DFT results

substitutional N on a threefold-coordinated Si site with three Si neighbors near the SiO2/Si(001) interface, 0.8 Å from interface 2 on the Si side by HISS (remark: one site in one model; not checked against measurements) → passivation reaction energy (negative if exothermic) exchanging atoms with N2 molecules and Si (Fermi level at mid-gap of Si) -0.56 eV